First-principles data

According to HSE06 on r2SCAN geometries, an H atom (neighbours Ga at 1.72 Å (which has 3 O), In at 1.91 Å (4 O); nearest O at 2.51 and 2.55 Å; H at 2.27 Å) at an O vacancy holding two H (charge 0; as two H on metals; the missing O was bonded to 2 In, 1 Ga and 1 Zn; nearest metals Ga at 1.7 Å, Zn at 2.0 Å, In at 2.2 Å, In at 2.6 Å and Zn at 3.3 Å) in amorphous InGaZnO4 (cooled at 3 K/ps) (remark: such values missed their lab check, which had only other elements; a learned potential made the glass) has a ²H quadrupolar coupling constant (C_Q) of 0.053 MHz and an asymmetry parameter η of the electric field gradient tensor of 0.53.
According to rev-vdW-DF2, the band of the scissor of SiH2 bonded to two Si (one mode per cell) at the reacting site before the step Cl* + H* → HCl(g) (with both atoms from the first of two neighbouring top atoms that aren't dimerised (SiH-Cl and SiH-H); each site atom also has an outer H) on Si(001)-(2×1) slab with the remaining surface sites passivated by hydrogen (slab model with a cell area of 2.4 nm²) has a vibrational frequency in the harmonic approximation of 874 cm⁻¹.
According to DFT (PBEsol), lanthanum-doped Hf₀.₅Zr₀.₅O₂ in the polar Pca2_1 phase, La on 6.25% of cation sites with compensating V_O on 1.56% of O sites ((111) film, biaxial strain ε = -1%, one quasi-random cation arrangement in a Hf₁₅Zr₁₅La₂O₆₃ cell) (remark: not checked against measurements) has a one third of the trace of the static dielectric tensor at fixed strain of 24.6, a static relative permittivity εr along the film normal at constant strain of 25.6, a mean high-frequency relative permittivity of 5.29, a low-frequency dielectric constant along [100], the long axis, at constant strain of 21.9, an εb at fixed strain (static) of 25.9 and a static k value along the polar c axis at fixed strain of 25.9.
At the HSE06 on r2SCAN geometries level, a Zn atom (neighbours O at 1.93, 1.97 and 1.98 Å; nearest metal In at 3.01 Å; 1.7 Å from the defect) at an O vacancy (charge +1; the missing O was bonded to 3 In and 1 Zn; nearest metals Zn at 1.7 Å, In at 2.1 Å, In at 2.4 Å, In at 2.7 Å and In at 3.4 Å) in a-InGaZnO (In:Ga:Zn = 3:1:2) (remark: a learned potential made the glass; it may ionize in a larger cell; this form is never the stable one in HSE06) shows a s-projected atomic spin population (PAW sphere) of 0.020 electrons, a p-orbital spin population in the atom's PAW sphere of 0.025 electrons and a spin-up minus spin-down d occupation in the atom's PAW sphere of 0.011 electrons.